DFT results

[AM05] monoclinic Sc₂SSe₂ (C2/m): ΔHf = -1.85 eV/atom